| crystal | symmetry | system | method | basal-plane ρ_e-ph at room temperature [μΩ cm] | phonon-limited electrical resistivity ρ_c at room temperature [μΩ cm] | electron-phonon coupling strength λ | electron mean free path λ (300 K) [nm] |
|---|---|---|---|---|---|---|---|
| TiGaAl2 | I4/mmm, tetragonal | - | DFT (r2SCAN) | 9.396 | 11.09 | 0.187 | 15.03 |
| SrTiPt | P4/nmm, tetragonal | on the lattice of SrHfPt | DFT (r2SCAN) | 26.73 | 229.3 | 0.343 | 5.155 |